Task: estimate the DFT-PBEsol result for La₂Al₂Se₃S in #6.
Answer: E_form -1.39 eV per atom

Task: estimate the DFT-PBEsol result for Ba₂AuO₂I in #166.
Answer: E_form -2.00 eV per atom

Q: What does hybrid DFT (HSE06) give for Cu₂CdSiSe₄ in #121?
A: The E_form is -0.53 eV per atom.

Q: What does rVV10 give for Rh₂Cl₂IBr₃ in #1?
A: The E_form is -0.75 eV per atom.

Task: estimate the SCAN+rVV10 result for YScCdAg in P4mm (remark: doubtful: it includes the strain energy of another functional's geometry).
Answer: E_form -0.43 eV per atom

Task: estimate the PBEsol+D3 result for K₄H₂ClBr in #10.
Answer: E_form -1.24 eV per atom

Q: What does DFT (LDA) give for HgGa₄Sb₄S in #160 (remark: doubtful: it includes the strain energy of another functional's geometry)?
A: The E_form is -0.17 eV per atom.

Q: What does BEEF-vdW give for Sc₄Ir₂Au in #166?
A: The E_form is -0.82 eV per atom.

Q: What does PET-OMat-S (machine-learned potential) give for CdSnZn₂Te₄ in #82?
A: The E_form is -0.34 eV per atom.

Q: What does optB88-vdW give for Li₃AgTe in #176 (remark: doubtful: it includes the strain energy of another functional's geometry)?
A: The E_form is -0.52 eV per atom.

Task: estimate the MACE-MPA-0 (machine-learned potential) result for Ta₄Nb₅ in #164.
Answer: E_form 0.00 eV per atom

Task: estimate the WC result for ZnHgIn₂F₁₀ in #2 (remark: doubtful: it includes the strain energy of another functional's geometry).
Answer: E_form -2.15 eV per atom

Task: estimate the DFT-PBEsol result for Cr₇Ir in #139 (remark: doubtful).
Answer: E_form 0.03 eV per atom

Q: What does hybrid DFT (HSE06) give for Na₃TaSe₂S₂ in #42?
A: The E_form is -1.16 eV per atom.

Task: estimate the DFT (r2SCAN) result for Mo₃S₅Se in #8 (remark: doubtful: it includes the strain energy of another functional's geometry).
Answer: E_form -0.72 eV per atom

Q: What does mBEEF give for SrCaCdI₆ in #149 (remark: doubtful: it includes the strain energy of another functional's geometry)?
A: The E_form is -1.56 eV per atom.

Task: estimate the r2SCAN+rVV10 result for Zr8Fe3Ge in P422.
Answer: E_form -0.19 eV per atom

Task: estimate the hybrid DFT (HSE06) result for Si2CSn in Fmm2.
Answer: E_form 0.42 eV per atom

Task: estimate the revTPSS result for NbFeAs in F-43m.
Answer: E_form -0.52 eV per atom

Q: What does DFT-PBEsol give for MgCu₂Ga in #123?
A: The E_form is -0.11 eV per atom.

Task: estimate the DFT-PBEsol result for Ag3Mg2BiO6 in C2/m.
Answer: E_form -1.28 eV per atom

Q: What does DFT (r2SCAN) give for HfGa2 in P6/mmm?
A: The E_form is -0.38 eV per atom.

Q: What does MS-B86bl give for FrOsF₆ in #166?
A: The E_form is -1.97 eV per atom.

Task: estimate the hybrid DFT (HSE06) result for Hf₂N in #166 (remark: doubtful: it includes the strain energy of another functional's geometry).
Answer: E_form -1.18 eV per atom

Q: What does AM05 give for GaAl4AsSb4 in R3m (remark: doubtful: it includes the strain energy of another functional's geometry)?
A: The E_form is -0.14 eV per atom.

Q: What does MACE-MPA-0 (machine-learned potential) give for Ag₂Au₂SnSb in #99?
A: The E_form is -0.08 eV per atom.

Q: What does PET-MAD-S 1.6 (machine-learned potential) give for SnGeC6 in P3m1?
A: The E_form is 1.27 eV per atom.

Task: estimate the r2SCAN+SOC result for V₆IrAl in #200.
Answer: E_form -0.40 eV per atom

Q: What does DFT (r2SCAN) give for HfPdAgAl in #216?
A: The E_form is -0.48 eV per atom.

Task: estimate the hybrid DFT (HSE06) result for BaSrCu3O5 in Amm2.
Answer: E_form -1.37 eV per atom

Task: estimate the hybrid DFT (HSE06) result for Zr₂Si₂TeSe in #99 (remark: doubtful: it includes the strain energy of another functional's geometry).
Answer: E_form -1.06 eV per atom

Task: estimate the rVV10 result for Sr2CaGaN3 in P4/mmm (remark: doubtful: it includes the strain energy of another functional's geometry).
Answer: E_form -0.72 eV per atom